Computed values

- GaNi2Sc3 (P4/mmm), cobalt substitutional on nickel, 1 in 8: DFT (LDA) (remark: doubtful: it includes the strain energy of another functional's geometry) energy of substitution 0.24 eV
- AlMo (Fd-3m), germanium substitutional on aluminum, 1 in 16: DFT (LDA) (remark: doubtful: it includes the strain energy of another functional's geometry) energy of substitution 0.86 eV
- BaCaCdSb2 (Cmc21), Hg substituting for Cd, 1 in 6: DFT-HSE06 (remark: doubtful: it includes the strain energy of another functional's geometry) energy of substitution 0.29 eV
- AlGa2Ca5 (Fmmm), indium substitutional on gallium, 1 in 8: DFT (LDA) (remark: doubtful: it includes the strain energy of another functional's geometry) energy of substitution 0.07 eV
- FeRuY2Si2 (P-4m2), lead substitutional on silicon, 1 in 8: DFT-HSE06 energy of substitution 2.00 eV
- scheelite-type calcium molybdenum oxide, titanium substitutional on molybdenum, 1 in 8: DFT-HSE06 (remark: doubtful: it includes the strain energy of another functional's geometry) energy of substitution 2.65 eV
- La2PdO2 (I4/mmm), Sr substituting for La, 1 in 10: DFT-PBEsol energy of substitution 1.37 eV
- Al2ZrSc9 (P4/mmm), silicon substitutional on aluminum, 1 in 4: BEEF-vdW energy of substitution -0.29 eV